Calculated properties

formula & space group & method & result \\
\hline
AgSrAs & P6$_{3}$/mmc, #194 & HSE06 & theoretical E$_{g}$ 0.38 eV \\
Sc$_{3}$Te$_{4}$ & R3m, #160 & r²SCAN+rVV10 & formation energy from the elements -1.37 eV atom⁻¹ \\